First-principles data

1. 4H-SiC, interstitial Ru diffusion, path: the lowest for long-range travel within one plane, charge 0: GGA-PBEsol (remark: a rival form or path lies close; not checked against measurements) lowest principal value of the saddle's elastic dipole less the ground state's orientation average (positive if it expands the crystal) -8.6 eV, middle principal value of the saddle's elastic dipole less the ground state's orientation average (positive if it expands the crystal) 2.5 eV, highest principal value of the saddle's elastic dipole less the ground state's orientation average (positive if it expands the crystal) 23.4 eV
2. rock-salt TiN [Fm-3m], Zr migration by the vacancy mechanism, path: the lowest for long-range travel, on Ti's site, paired with a vacancy of Ti: GGA-PBEsol (remark: not checked against measurements) lowest principal value of the saddle's elastic dipole less the ground state's orientation average (positive if it expands the crystal) -7.4 eV, middle principal value of the saddle's elastic dipole less the ground state's orientation average (positive if it expands the crystal) -1.9 eV, highest principal value of the saddle's elastic dipole less the ground state's orientation average (positive if it expands the crystal) 30.7 eV
3. hexagonal La2O3 [P-3m1], Sn migration by the vacancy mechanism, path: the lowest for long-range travel within one plane, on La's site, paired with a vacancy of La, charge -2: HSE (remark: a rival form or path lies close; depends on the cell's size; not checked against measurements) lowest principal value of the saddle's elastic dipole less the ground state's orientation average (positive if it expands the crystal) 2.7 eV, middle principal value of the saddle's elastic dipole less the ground state's orientation average (positive if it expands the crystal) 12.1 eV, highest principal value of the saddle's elastic dipole less the ground state's orientation average (positive if it expands the crystal) 19.5 eV
4. Ag, interstitial O diffusion, path: the lowest for long-range travel: GGA-PBEsol (remark: this method missed its lab check) lowest principal value of the saddle's elastic dipole less the ground state's orientation average (positive if it expands the crystal) -3.8 eV, middle principal value of the saddle's elastic dipole less the ground state's orientation average (positive if it expands the crystal) 4.6 eV, highest principal value of the saddle's elastic dipole less the ground state's orientation average (positive if it expands the crystal) 4.6 eV